Compound  Symmetry  System  Theory  Remark  Result  observed
(111)-oriented L12 NbZn3 surface  -  slab thickness = 6.8 Å  PET-OMat-S (machine-learned potential)  -  surface energy 1.73 J/m2  -
FeAl  -  (110) film, about 8 Å thick, with Sn for the outermost Al  DFT (LDA)  -  magnetic moment 1.02 μB/atom  -
PbCdSe2  R-3m  Bi substituting for Pb, 1 in 7  PET-OMAD-S (machine-learned potential)  -  substitution energy 0.43 eV  -
ordered Sn0.25Si0.75  C2/m  -  DFT-PBEsol  -  shear modulus (Hill average) 47.58 GPa; Young's modulus (Hill average) 118.2 GPa; Poisson's ratio (Hill average) 0.242; Vickers hardness (empirical estimate) 7.185 GPa; longitudinal speed of sound in a polycrystal 6.189 km/s; transverse speed of sound in a polycrystal 3.610 km/s  -
In2NP  P3m1  -  DFT-PBEsol  -  lattice constant a 3.814 Å; lattice constant c 6.367 Å; density 5.685 g/cm³; mean distance to the nearest neighbour 2.263 Å; shortest distance between two atoms 2.161 Å  -
Ge2Si  C2/m  (001) biaxial strain ε = +0.5% (a {311} plane of the underlying cubic structure)  HSEsol  -  calculated widest gap near the Fermi level 1.153 eV; calculated gap between filled and empty levels 1.153 eV  -
PdZn intermetallic  R-3m  V_Zn[0] center, supercell of 32 atoms  DFT-PBE  -  density of states within about 0.4 eV of the Fermi level 0.372 states/eV per atom  -
cesium rubidium zirconium chloride (CsRbZrCl6)  F-43m  V_Rb[0] center, supercell of 36 atoms  DFT-PBEsol  -  net spin moment of the cell 0.956 μB; largest spin moment on one atom 0.044 μB  -
rucklidgeite (Bi2PbTe4)  -  ultrathin sheet, 1 monolayer  optB88-vdW  -  hole mass (harmonic mean over directions) 0.325 m_e  -
TaWCN  Pmm2  neutral N-on-C antisite, 32-atom cell, from the pure elements  DFT-PBEsol  -  formation energy -1.07 eV  -
Al3AsP2  Cm  -  MACE-MPA-0 (machine-learned potential)  -  formation energy -0.58 eV/atom  -
LaScIr4 intermetallic  F-43m  V_La[0] center, supercell of 24 atoms  DFT-PBEsol  -  mean outward shift of the defect site's first shell of neighbours -0.164 Å; largest shift of a host atom 0.661 Å  -
In2SSe2  -  Pb_In center (next to 1 S and 3 Se) in a sheet, dopant: Pb, 12.5%  DFT-PBEsol  -  height between the outermost atoms 6.545 Å; mean distance from the doped site to its 4 nearest neighbours 2.793 Å; change in area per atom 0.610 %  -
NiAg2Al3 intermetallic  P4/mmm  (110) face, slab thickness = 6.3 Å  DFT (LDA)  doubtful: it includes the strain energy of another functional's geometry  surface energy 1.44 J/m2  -
L12 AuCu3  -  Hg_Au center, 1/8 substitution  DFT-PBE  -  lattice constant a 3.795 Å; mean distance from the doped site to its 12 nearest neighbours 2.712 Å; change in volume per atom 0.846 %  -
SnS2  I-42d  (110) surface, 13.6 Å film  HSE06@PBE  -  electron affinity 4.66 eV  SnS2 (P-3m1): electron affinity = 4.24 eV